Simulation summary

Task: estimate the RPBE//r2SCAN+rVV10 result for the removal of one surface atom as SiF4(g) on initially bare Si(111), with adatoms and rest atoms (2×2), after adsorbing 5.9 HF per nm² (1.53 nm² cell) (remark: not checked against measurements; a rebuilt layer, which a real surface needn't reach; an upper bound).
Answer: lowest removal energy found among the sites, with any ligands supplied by the surface 5.80 eV